Calculated properties

OFR2 run on Nb2Ni2GeSi (Pmc21) (remark: doubtful: it includes the strain energy of another functional's geometry) finished: ΔEf = -0.63 eV atom⁻¹
BEEF-vdW run on Fe2Co2Ni3Au5 (Cm) (remark: doubtful: it includes the strain energy of another functional's geometry) finished: ΔEf = 0.19 eV atom⁻¹
LDA run on Ta2Cr2C3 (#12) (remark: doubtful: it includes the strain energy of another functional's geometry) finished: ΔEf = -0.46 eV atom⁻¹
PET-OMat-S (machine-learned potential) run on Ni4RuFe3Nb4Mg4 (#215) finished: ΔEf = -0.04 eV atom⁻¹
HSE06 run on eta-Ni2Ti4O (remark: doubtful: it includes the strain energy of another functional's geometry) finished: ΔEf = -1.13 eV atom⁻¹
r²SCAN run on ordered La2Cu4As2.5P0.5 (#5) (remark: doubtful: the cells may differ in a second way, such as a distortion that only some of them made, so their differences needn't come from the stated change) finished: ΔEf = -0.69 eV atom⁻¹
BEEF-vdW run on VNbMo2Se8 (#25) finished: ΔEf = -0.67 eV atom⁻¹
r²SCAN run on AgLi5Y4La2 (#139) finished: ΔEf = 0.04 eV atom⁻¹
HSE06 run on Ti2Ni2Sn (P42/mnm) (remark: doubtful: it includes the strain energy of another functional's geometry) finished: ΔEf = -0.51 eV atom⁻¹
PET-OMat-S (machine-learned potential) run on AgAuCuSn (P3m1) finished: ΔEf = 0.03 eV atom⁻¹
PBEsol run on PtPdSi2 (#31) finished: ΔEf = -0.69 eV atom⁻¹
HSE06+D3(BJ) run on ordered Hf0.5Zr0.5Se5 (#38) finished: ΔEf = -0.77 eV atom⁻¹
LDA run on WLi3O3F3 (#146) finished: ΔEf = -2.94 eV atom⁻¹
r²SCAN run on ordered CdPtSi0.5Ge0.5 (#26) finished: ΔEf = -0.36 eV atom⁻¹
PBEsol run on TaTi2C3 (P-3m1) finished: ΔEf = -0.89 eV atom⁻¹
rev-vdW-DF2 run on BiSbAs2Se2 (#12) finished: ΔEf = -0.11 eV atom⁻¹
PBEsol run on La6Ni4N6Sb3P (Amm2) finished: ΔEf = -0.97 eV atom⁻¹
r²SCAN run on Al3Ga2Zn2 (#12) finished: ΔEf = 0.07 eV atom⁻¹
MS0 run on In2SiS3 (#2), nanosheet, 1-layer (remark: doubtful: it includes the strain energy of another functional's geometry) finished: ΔEf = -0.43 eV atom⁻¹
PBEsol run on Ca8PN4 (F-43m) finished: ΔEf = -0.85 eV atom⁻¹
r²SCAN+D3(BJ) run on CaS2C2O6F6 (#148) finished: ΔEf = -1.88 eV atom⁻¹
PBEsol run on CuFrO (#63) finished: ΔEf = -0.92 eV atom⁻¹
r²SCAN run on Pt5Rh5Nb2 (#12) finished: ΔEf = -0.48 eV atom⁻¹
r²SCAN+rVV10+SOC run on WTaS2Te2 (#187) finished: ΔEf = -0.65 eV atom⁻¹